DFT results

compound & system & functional & remark & result \\
\hline
clean TiN(100) & full inhibitor layer of N,N-dimethylaniline (bound by PhNMe2 → C8H10N* + ½ H2), 1.78 nm² cell, 2.2 molecules per nm² & r2SCAN+rVV10 & its electronic state is in doubt & mean N-Ti bond length to the surface 2.40 angstrom; mean C-Ti bond length to the surface 2.22 angstrom; mean fragment charge (Bader) for the largest adsorbed piece of a molecule -0.63 e; change in surface dipole moment per simulation cell from the uninhibited surface (positive when its positive end faces outward) -0.22 e Å \\
amorphous TiO2 with 4.1 OH/nm² & inhibitor layer of aniline (bound by aniline + OH* → C6H6N* + H2O), 1.46 nm² cell, 0.7 molecules per nm² & r2SCAN+rVV10 & one patch of a glass that a learned potential made & mean N-Ti bond length to the surface 1.93 angstrom; mean fragment charge (Bader) for the largest adsorbed piece of a molecule -0.42 e; change in surface dipole moment per simulation cell from the uninhibited surface (positive when its positive end faces outward) 0.02 e Å \\